Formula	Symmetry	Case	Method	Remark	Surface energy γ [J m⁻²]
cupric bisulfate (Cu(HSO4)2)	P2_1/c	(10-2) surface	r2SCAN+U+rVV10	perhaps lowered by a distortion	0.40
(0001)-oriented Ca2Sc2O5 surface	P-3m1	-	r2SCAN+rVV10	-	0.26
KLa4InTe4	P2/m	(10-2) surface	r2SCAN+rVV10	-	0.56
Rh5Bi8	C2/m	(301) surface	r2SCAN+rVV10	-	0.74
(112)-oriented perovskite YVO3 surface	Pnma	-	r²SCAN	-	1.46
AlB2-type ScB2	P6/mmm	(10-12) surface	r²SCAN	-	3.07
CsCdZn3Ga3Al2Te3Se9	P1	(010) surface	r2SCAN+rVV10	-	0.46
(11-26)-oriented Zr9SiAs8 surface	R-3	-	r²SCAN	-	0.77
(001)-oriented InSn2Se2Br surface	P2_1/m	-	r2SCAN+rVV10	-	0.25
(11-1)-oriented Sr5Si2N6 surface	C2/c	-	r²SCAN	-	0.90
GaAlSbAs	R3m	(10-11) surface	r2SCAN+rVV10	-	0.87
(230)-oriented Cu2CdSiSe4 surface	Pmn2_1	-	r²SCAN	perhaps lowered by a distortion	0.30
(311)-oriented Li5IrPd4In6 surface	F-43m	-	r2SCAN+rVV10	-	1.22
(111)-oriented Heusler Pd2MnIn surface	-	-	r²SCAN	-	1.40
(331)-oriented W3NiGa2C surface	Fd-3m	without spin polarization	GGA-PBEsol	-	2.56
(010)-oriented KSrSiTe3 surface	Cmce	-	r²SCAN	-	0.12